{"formula": "LaPtCu2", "sg": "R3m", "case": "using the LaNiCu2 cell parameters", "xc": "PET-OMat-S (machine-learned potential)", "remark": "without LO-TO splitting", "highest Γ-point phonon frequency [cm-1]": 246}
{"formula": "Hg3Zn5S5Se3", "sg": "P3m1", "case": "(0001) biaxial strain, ε = -1.2%", "xc": "MS-PBEl", "remark": "doubtful: the gap is so narrow that the bands may be crossed or inverted", "calculated minimum direct band gap [eV]": 0.020}
{"formula": "ZrMoCN", "sg": "P31m", "xc": "PET-OMAD-S (machine-learned potential)", "atomic volume [Å^3/atom]": 11.9}
{"formula": "Mg2Al2S2Se3", "sg": "P-3m1", "xc": "TASK", "calculated bandgap energy [eV]": 2.87}
{"formula": "SrNb2Ir2", "sg": "I4/mmm", "xc": "r2SCAN+SOC", "near-Fermi-level density of states (DOS, window half-width ≈ 0.2 eV) [states/eV per atom]": 0.495}
{"formula": "V3Pb", "sg": "Cmcm", "case": "using the Ti3Pb cell parameters", "xc": "DFT-LDA", "near-Fermi-level density of states (DOS, window half-width ≈ 0.2 eV) [states/eV per atom]": 1.248}
{"formula": "CaPtGeH", "sg": "P4/nmm", "xc": "MACE-MPA-0 (machine-learned potential)", "remark": "without LO-TO splitting", "highest Γ-point phonon frequency [cm-1]": 806}
{"formula": "Zr4CuSnC2", "sg": "P-6m2", "xc": "r²SCAN", "near-Fermi-level density of states (DOS, window half-width ≈ 0.2 eV) [states/eV per atom]": 0.644}
{"formula": "CaMgPH", "sg": "P4/nmm", "xc": "GGA-PBEsol", "E_form [eV/atom]": -0.78}
{"formula": "ScBiO4", "sg": "P2/c", "xc": "r²SCAN", "E_form [eV/atom]": -2.14}
{"formula": "Ta3In", "sg": "P4/mmm", "case": "(100) biaxial strain, ε = +1.2%", "xc": "r²SCAN", "c-axis length [Å]": 6.435, "ρ [g/cm3]": 14.42, "mean distance to the closest neighbouring atom [Å]": 2.875, "shortest Ta nearest-neighbour distance [Å]": 2.838, "distance from Ta to its farthest first-shell neighbor [Å]": 3.472, "strain along the (100) plane normal [%]": -1.221}
{"formula": "GaIn3As2BiSb", "sg": "Cm", "xc": "WC", "atomic volume [Å^3/atom]": 31.2}
{"formula": "ZrMoSi", "sg": "Fmmm", "xc": "HSE", "near-Fermi-level density of states (DOS, window half-width ≈ 0.2 eV) [states/eV per atom]": 0.517}
{"formula": "B3GaP4", "sg": "P3m1", "xc": "HSE", "atomic volume [Å^3/atom]": 13.5}
{"formula": "HfTiSn2C4", "sg": "P3m1", "xc": "PET-OMat-S (machine-learned potential)", "lowest optical phonon frequency at Γ (imaginary shown as negative) [cm-1]": 53.18}
{"formula": "WMoAl10", "sg": "P312", "xc": "r²SCAN", "calculated bandgap energy [eV]": 0.00}
{"formula": "Cs2HgGeS4", "sg": "C2", "xc": "HSE", "calculated minimum direct band gap [eV]": 3.188}
{"formula": "Al2O3", "sg": "C2/m", "xc": "r²SCAN", "average distance from the Al site to the atoms in its nearest-neighbour shell [Å]": 2.033}
{"formula": "In5GaTe4", "sg": "C2/m", "xc": "r²SCAN", "In–neighbour distance averaged over the 6 closest atoms [Å]": 3.126, "Ga–neighbour distance averaged over the 6 closest atoms [Å]": 3.114}
{"formula": "MgCdZn3S5", "sg": "R3m", "case": "uniaxial strain ∥ [1-100]: -1%", "xc": "r2SCANh", "calculated bandgap energy [eV]": 2.88}
{"formula": "WPtAg", "sg": "P4/nmm", "case": "(001) biaxial strain, ε = -2.4%", "xc": "PET-OMat-S (machine-learned potential)", "remark": "without LO-TO splitting", "highest Γ-point phonon frequency [cm-1]": 209}
{"formula": "Zr2Ti2GeSi", "sg": "P4mm", "case": "(001) biaxial strain, ε = +2%", "xc": "r²SCAN", "strain along the (001) plane normal [%]": -1.083}
{"formula": "ScV3B8", "sg": "P6/mmm", "xc": "PET-OMat-S (machine-learned potential)", "E_form [eV/atom]": -0.78}
{"formula": "Ir4Ni2AlIn5", "sg": "I4/mmm", "xc": "DFT-LDA", "atomic volume [Å^3/atom]": 15.2}
{"formula": "BaY2O4", "sg": "Fd-3m", "xc": "SevenNet-l3i5 (machine-learned potential)", "bulk elastic modulus [GPa]": 103}
{"formula": "Hf4SbC2As", "sg": "P-6m2", "xc": "r2SCAN-L", "E_form [eV/atom]": -0.94}
{"formula": "Ni5Al3", "sg": "Cmmm", "case": "+1% biaxial strain in the (100) plane", "xc": "OFR2", "near-Fermi-level density of states (DOS, window half-width ≈ 0.2 eV) [states/eV per atom]": 0.506, "strain energy per atom [meV atom⁻¹]": 1.318, "average in-plane normal stress (+ tensile, − compressive) [GPa]": 1.693}
{"formula": "LaIrH6", "sg": "R-3m", "xc": "vdW-DF3-opt1", "hole effective mass (harmonic mean over directions) [m_e]": 0.426, "Voigt–Reuss–Hill shear modulus [GPa]": 48.14, "Young's modulus E in the Hill approximation [GPa]": 119.3, "C11 [GPa]": 157.0, "C12 [GPa]": 42.93}
{"formula": "CsRbOsO4", "sg": "I-4", "xc": "GGA-PBEsol", "lowest optical phonon frequency at Γ (imaginary shown as negative) [cm-1]": 48.43, "mean high-frequency relative permittivity": 2.521, "mean long-wavelength refractive index": 1.588}
{"formula": "Hg3Zn3Se5Te", "sg": "P3m1", "xc": "AM05", "remark": "doubtful: it includes the strain energy of another functional's geometry", "E_form [eV/atom]": -0.37}
{"formula": "SeP2O6F2", "sg": "P-3", "xc": "HSE06+BSE", "lowest direct exciton binding energy [eV]": 1.098, "lowest optically allowed excitonic transition energy [eV]": 4.185, "n_BSE(589 nm)": 1.933}
{"formula": "Cd4SnTe5", "sg": "Immm", "xc": "DFT-LDA", "lowest optical phonon frequency at Γ (imaginary shown as negative) [cm-1]": 40.35}